Simulation summary

Compound & Symmetry & System & experiment & Functional & Calculated minimum vertical band gap [eV] \\
\hline
Ga6P5As & P-4m2 & +0.5% uniaxial strain along [100] & - & GLLB-SC & 2.351 \\
magnesium aluminium oxide (MgAl2O4) & Imma & +1.2% biaxial strain in the (010) plane & - & PBE & 4.418 \\
MgPbZr2S6 & Pmm2 & - & - & HSE06@PBE & 2.847 \\
cristobalite-type BAsO4 & I-4 & - & - & HSE06@PBE & 6.888 \\
Cd3ZnTe4 & P-43m & - & - & TASK & 2.121 \\
La2LuAlO6 & C2/m & -0.8% uniaxial strain along [001] & - & HSE06@PBE & 6.224 \\
Cd4SSeTe2 & P3m1 & +0.75% biaxial strain in the (0001) plane & - & PBE & 0.189 \\
cubic strontium zirconium oxide & - & - & - & GW (G0W0@LDA) & 5.541 \\
10H-SiC & P3m1 & +2% uniaxial strain along [1-100], other dimensions held & unstrained SiC (cubic, F-43m): smallest direct gap = 6.0 eV (300 K) & GLLB-SC & 4.338 \\
PbCd2ZnSe4 & P3m1 & at 6 GPa & - & PBE & 1.055 \\
InAl3P2As2 & Pmm2 & +1.6% uniaxial strain along [100], other dimensions held & - & HSE06@PBE & 2.097 \\
Al4P2AsSb & P-42m & - & - & PBEsol & 0.455 \\